The recoil ejection of SiCl(NH2) from the surface of NH2- and NH-bearing amorphous Si3N4 in reconstructed form, with HCl added at 3.4 per nm² (kick along the outward normal to the group SiCl(NH2) as a whole, which has 2 Si-N bonds to the surface and whose Si lies 1.89 Å below the highest atom, 1.16 nm² cell at 0 K, one trajectory after a recoil of 17.62 eV) was studied in r2SCAN molecular dynamics (remark: a learned potential made the glass), where its SiCl(NH2) displacement along the outward normal at t = 8.23 fs equals 0.520 Å, its SiCl(NH2) displacement along the outward normal at t = 16.82 fs equals 1.01 Å, its SiCl(NH2) displacement along the outward normal at t = 27.31 fs equals 1.51 Å, its SiCl(NH2) displacement along the outward normal at t = 40.81 fs equals 2.02 Å, its SiCl(NH2) displacement along the outward normal at t = 56.99 fs equals 2.52 Å and its SiCl(NH2) displacement along the outward normal at t = 74.47 fs equals 3.03 Å.